GGA-PBEsol predicts that a (100) slab of Pd2UGe2 in I4/mmm, #139 (thickness t = 4.1 Å) (remark: not the ground state) has a magnetic moment of 0.5 μB per atom.
HSE gives the (101) surface of Nb5WMn4 in P4/mmm (12.0 Å film) a magnetic moment of 0.4 μB per atom.
HSE gives a (100) slab of RhCs4O4 in I4/m, #87 (thickness t = 17.2 Å) (remark: not the ground state) a magnetic moment of 0.3 μB per atom.
r2SCAN+rVV10 gives CrSb3Se8 in R-3m, #166 a magnetic moment of 0.2 μB per atom.
HSE gives a sheet of AgCrP2S6 in P2/c (2 layers) (remark: not the ground state) a magnetic moment of 0.3 μB per atom.
GGA-PBEsol gives Ni2Co4PtFe2 in C2/m, #12 a magnetic moment of 1.5 μB per atom.
LDA gives Ni2CoCr in P4/mmm, #123 a magnetic moment of 0.3 μB per atom.
r²SCAN gives Ga2Ni2RuFeMn2 in P-4m2, #115 a magnetic moment of 1.0 μB per atom.
MGGAC predicts that a (010) slab of AlCr in Pnma, #62 (thickness t = 4.1 Å) (remark: doubtful) has a magnetic moment of 0.0 μB per atom.
HISS predicts that the (110) surface of FePt4Pd in P4/mmm (7.7 Å film) has a magnetic moment of 0.8 μB per atom.
optPBE-vdW predicts that a (001) slab of NiCoFe in Pnma, #62 (thickness t = 14.9 Å) has a magnetic moment of 1.6 μB per atom.
vdW-DF2 predicts that Co3Mn2Si in Cmmm, #65 has a magnetic moment of 1.5 μB per atom.
MS-B86bl gives a (0001) slab of Cd2EuSb2 in P-3m1, #164 (thickness t = 14.9 Å) a magnetic moment of 1.4 μB per atom.
HSE gives a (001) slab of Al2Fe8Si in C2/m, #12 (thickness t = 5.3 Å) a magnetic moment of 2.0 μB per atom.
GGA-PBEsol gives Ni2Pt2WMoMn2 in Fmmm, #69 (remark: doubtful) a magnetic moment of 0.3 μB per atom.
HSE predicts that the (010) surface of PtNi2 in C2/m (3.7 Å film) (remark: doubtful: the run may have ended in a false, metastable or unconverged electronic or spin state) has a magnetic moment of 0.8 μB per atom.